According to r2SCAN meta-GGA, amorphous Zn77Ga16Si7 oxide (remark: a learned potential made the glass) has a static dielectric constant of 11.4.

According to r²SCAN+rVV10, amorphous In0.71Ga0.19Si0.1Ox (remark: a learned potential made the glass) has a density of 6.216 g/cm³, a Young's modulus of 108 GPa, a mean coordination of the cations of 5.29, a mean bond length of 2.075 Å and a formation energy of -1.96 eV/atom.

According to r²SCAN+rVV10, amorphous silicon-carbon (61 at.% Si and 39 at.% C, 2.537 g/cc) (remark: a learned potential made the glass) has a Young's modulus of 192 GPa, a mean bond length of 2.024 Å, a formation energy of 0.235 eV/atom and a pressure of -6.9 GPa.

At the r²SCAN with HSE06's shift level, amorphous Hf56Sc44 oxynitride with 35% N (remark: a learned potential made the glass) shows a calculated Tauc gap of 3.49 eV and a refractive index at 633 nm of 2.359.

At the r2SCAN meta-GGA level, amorphous Hf0.51Ti0.32Sr0.17Ox (remark: a learned potential made the glass) shows a static dielectric constant of 19.9.

According to r2SCAN meta-GGA, amorphous Si0.53Ge0.21Al0.16Ca0.1Ox (remark: a learned potential made the glass) has a static dielectric constant of 5.50.

According to r²SCAN with HSE06's shift, amorphous silver-selenium (20 at.% Ag and 80 at.% Se) (remark: a learned potential made the glass) has a refractive index at 1550 nm of 3.518.

At the r2SCAN meta-GGA level, amorphous Sn0.4Ga0.23In0.19Zr0.18Ox (remark: a learned potential made the glass) shows a static dielectric constant of 15.0.

At the r2SCAN meta-GGA level, amorphous In-Zn-O (cation ratio In:Zn = 85:15) (remark: a learned potential made the glass) shows a static dielectric constant of 15.1.

At the r²SCAN with HSE06's shift level, amorphous Ga–As–Se–S (21 at.% Ga, 47 at.% As, 10 at.% Se and 22 at.% S) (remark: a learned potential made the glass; this method failed a lab check: Tauc gap, between like materials) shows a calculated Tauc gap of 1.07 eV.

According to r²SCAN+rVV10, amorphous Si–As–Se (19 at.% Si, 15 at.% As and 66 at.% Se) (remark: a learned potential made the glass) has a density of 3.703 g/cm³, a Young's modulus of 12.1 GPa, a mean coordination of 2.53, a mean bond length of 2.343 Å and a formation energy of -0.247 eV/atom.

At the r2SCAN meta-GGA level, amorphous Zr60Si25Co15 (remark: a learned potential made the glass) shows a density of 6.276 g/cm³, a mean coordination of 11.9, a mean bond length of 2.980 Å and a formation energy of -0.438 eV/atom.